DFT results

crystal & space group & method & remark & ΔH$_{f}$ [eV/atom] \\
\hline
NbWS$_{2}$Se$_{2}$ & Cm & LDA & doubtful: it includes the strain energy of another functional's geometry & -0.97 \\